At the LAK on r2SCAN geometries level, an In atom (bonded to 5 O at 2.07 to 2.21 Å) in a-InGaZnO<sub>4</sub> (low density, 5.53 g/cc) (sample 3, generated by quenching, no defect introduced) (remark: such values missed their lab check, which had only other elements; a learned potential made the glass) shows a C_Q (e²qQ/h) of ¹¹⁵In of 309 MHz.